{"formula": "Pb4SeTe3", "sg": "Pmmm", "case": "neutral Pb vacancy (site 3 of 3), 32-atom cell", "xc": "DFT-r2SCAN", "remark": "doubtful: the moment doesn't fit the electron count, so bands are partly filled on this k-mesh", "total magnetic moment per cell [Bohr magnetons]": 1.004, "maximum site-projected spin moment [Bohr magnetons]": 0.230}
{"formula": "As3Ga2In3Sb2 (010) surface", "sg": "No. 44", "case": "film thickness 4.3 Å", "xc": "DFT-PBEsol", "CBM depth below vacuum [eV]": 4.18}
{"formula": "In5N3P2", "sg": "No. 8", "xc": "DFT-PBEsol", "electronic density of states near the Fermi level (within about 0.4 eV) [states/eV per atom]": 0.089}
{"formula": "RuSn2", "sg": "No. 140", "xc": "SevenNet-l3i5 (machine-learned potential)", "modulus of rigidity (Hill average) [GPa]": 24.16, "Hill-averaged Young's modulus [GPa]": 67.22, "elastic stiffness coefficient c11 [GPa]": 137.3, "elastic stiffness coefficient c12 [GPa]": 86.87, "elastic stiffness coefficient c13 [GPa]": 82.25, "elastic stiffness coefficient c33 [GPa]": 147.6}